Calculated properties

Q: What does PBE give for the (100) surface of GeSc$_{2}$Te$_{4}$ (I-4m2, #119) (5.8 Å thick film)?
A: The electron affinity is 4.20 eV.

Task: estimate the PBEsol result for substitutional Cl on the O site (4-fold site) in SrPbTi$_{2}$O$_{6}$ (P4mm, #99) (Cl doping level: 8.33%).
Answer: a-axis length 5.509 Å, lattice constant c 4.402 Å, mean shortest interatomic distance from the doping site 2.375 Å and volumetric strain based on volume per atom 10.19 %

Q: What does PBE give for the (10-10) surface of Fe2Si (P-3m1) (6.8 Å film)?
A: The surface energy σ is 2.13 J/m².

Task: estimate the PBEsol result for substitutional Pt on the Ru site in RuIr (R-3m, #166) (substitution level 1/16).
Answer: a-axis length 2.684 Å, lattice constant c 13.20 Å, mean distance between the dopant and its 12 nearest neighbours 2.709 Å and volumetric strain based on volume per atom 0.331 %

Task: estimate the PBEsol result for Hf$_{2}$TaNbN$_{4}$ (P-6m2, #187).
Answer: D(E) averaged from about 0.4 eV below to about 0.4 eV above E$_{F}$ 0.342 states/eV per atom

Task: estimate the PBE result for a neutral vacant Ge site in Ti$_{5}$Ge$_{3}$ (P6$_{3}$/mcm, #193) (supercell size: 32 atoms).
Answer: D(E) averaged from about 0.4 eV below to about 0.4 eV above E$_{F}$ 0.843 states/eV per atom

Task: estimate the LAK result for In$_{2}$GaAlO$_{6}$ (P-6m2, #187).
Answer: calculated maximum bandgap in the neighbourhood of the Fermi energy 2.574 eV and calculated HOMO-LUMO energy gap ΔE$_{HL}$ 2.574 eV

Q: What does PBE0@PBE give for the (110) surface of SrCO3 (Pnma) (8.4 Å film)?
A: The electron affinity is 1.56 eV.

Q: What does r²SCAN+D3(BJ) give for substitutional N on the O site (3-fold site) in ScHO$_{2}$ (Cmc2$_{1}$, #36) (N doping level: 12.5%)?
A: The a-axis length is 3.282 Å, the b-axis length is 13.09 Å, the lattice constant c is 4.033 Å, the mean shortest interatomic distance from the doping site is 1.030 Å and the volumetric strain based on volume per atom is 3.396 %.

Task: estimate the HSE06@PBE result for the (100) surface of ZnSO4 (I-4) (5.0 Å film).
Answer: ionization potential (IP) 9.64 eV

Task: estimate the LDA result for the (11-20) surface of In$_{2}$GaAlSb$_{4}$ (P3m1, #156) (4.5 Å thick film).
Answer: electron affinity 3.79 eV

Q: What does PBEsol give for a neutral Al vacancy (site 3 of 5) in WMoAl10 (P312) (36-atom cell, from the pure elements) (remark: doubtful: it includes the strain energy of another functional's geometry)?
A: The E$_{form}$ is 2.16 eV.

Task: estimate the r2SCAN result for substitutional Ti on the Ta site in WC-type TaC (P-6m2, #187) (substitution level 1/18).
Answer: D(E) averaged from about 0.4 eV below to about 0.4 eV above E$_{F}$ 0.696 states/eV per atom

Q: What does PBE give for the (10-10) surface of CoAl (R-3m, #166) (3.9 Å thick film)?
A: The net magnetic moment μ is 0.44 μB/atom.

Q: What does PBE give for the (001) surface of AuCu$_{5}$ (P2/m, #10) (12.8 Å thick film)?
A: The average nearest-neighbor distance is 2.579 Å, the vertical distance between the film's topmost and bottommost nuclei is 10.79 Å and the shortest interatomic distance d$_{min}$ is 2.531 Å.

Q: What does r²SCAN+D3(BJ) give for substitutional P on the Ge site in Si$_{4}$GeC$_{3}$ (P-43m, #215) (substitution level 1/4)?
A: The D(E) averaged from about 0.4 eV below to about 0.4 eV above E$_{F}$ is 0.041 states/eV per atom.